First-principles data

Within r2SCAN meta-GGA, an O atom (bonded to 2 In and 1 Ga; 3.16 Å from the defect) at interstitial H (charge +1; as a hydroxyl; nearest metals Zn at 2.4 Å, In at 2.5 Å, Zn at 2.6 Å, Ga at 3.3 Å and Ga at 3.7 Å) in a-InGaZnO₄ (low density, 4.75 g/cc) (remark: not checked against measurements; a learned potential made the glass; without the cell's charged background, about 0.2 eV higher per unit of positive charge; with the core hole its sign may differ) is found to have an initial-state O 1s core-level binding energy shift relative to the O average in the defect-free film of 0.02 eV and an initial-state contribution to the O 1s binding energy shift, referenced to the same atom with no defect present of 0.28 eV.